Calculated properties

[optB88-vdW//r²SCAN+rVV10] amorphous SiO2 with 4.1 OH per nm², carrying the product of O-H* + RuCpEt(CO)2 → O-Ru(C5H5)(CO)2* + C2H6, reaction Ru(C5H5)(CO)2* + H2 → RuH(CO)2* + CpH, 1.45 nm² supercell (remark: not checked against measurements; one patch of a glass that a learned potential made; the precursor's own reaction is doubtful; the slab has a lower form): activation barrier (from the adsorbed state) = 1.79 eV, transition-state energy (relative to the separated reactants) = 1.68 eV, reaction energy (from the separated reactants to the separated products) = 1.47 eV